Computed values

* SnGeSeTe (space group Pmc21), -2% biaxial strain in the (100) plane: rev-vdW-DF2 (remark: doubtful: the gap is so narrow that the bands may be inverted) hole eff. mass (directional harmonic avg.) 0.153 m_0
* PbCdS2 (space group R3m): revPBE hole eff. mass (directional harmonic avg.) 1.016 m_0